DFT (r2SCAN) gives a freestanding 1.97-nm-diameter nanowire oriented along the [110] direction of NiSi2 in Fm-3m (modeled as a periodic Ni30Si59 cell of 89 atoms) (remark: this method missed its lab check on elements' work functions) a work function of 4.59 eV.